Simulation summary

Within PBE+D3(BJ), a neutral F interstitial defect (F_i) in trigonal Hg2Sb2Te5 (P-3m1) (cell size N_atoms = 36) is found to have an average DOS within approximately ±0.4 eV of the Fermi level of 0.343 states/eV per atom.
rock-salt TiN (Fm-3m) was studied in optB86b-vdW, where its average DOS within approximately ±0.4 eV of the Fermi level equals 0.402 states/eV per atom.
Within WC, NaCl-type lanthanum monoselenide is found to have an average DOS within approximately ±0.4 eV of the Fermi level of 0.533 states/eV per atom.
Within LDA, a neutral vacant Mo site (Va_Mo) (site 2 of 2) in hexagonal molybdenum mononitride (P63/mmc) (cell size N_atoms = 32) is found to have an average DOS within approximately ±0.4 eV of the Fermi level of 0.399 states/eV per atom.
trigonal WTaSe2Te2 (P3m1) was studied in r2SCAN+D3(BJ), where its average DOS within approximately ±0.4 eV of the Fermi level equals 0.384 states/eV per atom.
Within rSCAN, a neutral vacant Al site (Va_Al) (next to 2 Al, 2 Ga and 8 Ti) in orthorhombic Ti-Ga-Al compound Ti4GaAl3 (Cmmm) (cell size N_atoms = 32) is found to have an average DOS within approximately ±0.4 eV of the Fermi level of 0.793 states/eV per atom.
Within LDA, a neutral vacant C site (Va_C) in trigonal Nb2CN (P-3m1) (36-atom supercell at +2% (0001) epitaxial strain) is found to have an average DOS within approximately ±0.4 eV of the Fermi level of 0.443 states/eV per atom.
A neutral vacant Se site (Va_Se) in trigonal WTaS3Se (P3m1) (cell size N_atoms = 24) was studied in LDA (remark: doubtful), where its average DOS within approximately ±0.4 eV of the Fermi level equals 0.408 states/eV per atom.